| compound | symmetry | system | method | remark | result |
|---|---|---|---|---|---|
| polar orthorhombic (Pca21) ZrO2 with Sn on 6.25% of the cation sites | - | (001) film at +2% biaxial strain, one quasi-random Zr30Sn2O64 cell, uniform polarization reversal through the tetragonal structure | HSE06 on r2SCAN+rVV10 geometries | the band's highest image may be no saddle; the tetragonal structure is no minimum here, so the path may pass by others | calculated band-gap energy (at the transition state) 5.5 eV |
| diamond cubic Si | Fd$\bar{3}$m | Se$_{Si}$–Se$_{Si}$ center, charge +1, spin 1/2, about D3d symmetry, nucleus: Si with 3 Si at 2.32 to 2.35 Å and 1 Se at 2.40 Å, with the most spin, mean of 6 alike | r2SCAN on HSE06 geometries | probably depends on the cell's size; sensitive to the k-mesh | spin-up minus spin-down electron count in the atom's Voronoi cell 0.056 electrons |
| α-cristobalite SiO$_{2}$(101) surface with 4.9 single silanol groups per nm² | - | band of the Mo-O stretch of O bonded to Mo and Si (mixed with the Si-O stretch of O bonded to Mo and Si; one mode per cell) at the reacting site before the step O-MoCl4* + AlMe3 → O-MoMeCl3* + AlMe2Cl (earlier: MoCl5 binds at O-H and loses Cl as HCl), slab model with a cell area of 1.6 nm² | DFT (PBEsol) | not checked against measurements | I$_{IR}$ per cell (E ⊥ surface) 380 km/mol |
| ZrSi$_{2}$ | Cmcm | fluorine interstitial migration, F adjacent to 2 Si and 1 Zr at the highest saddle for diffusion parallel to the (010) plane | r2SCAN meta-GGA | - | shortest F-Si interatomic distance 1.76 angstrom; shortest F-Zr interatomic distance 2.22 angstrom; separation of the fluorine atom from the closest ideal F-neighboring silicon lattice site 1.21 angstrom; jump length λ of the fluorine atom 2.45 angstrom |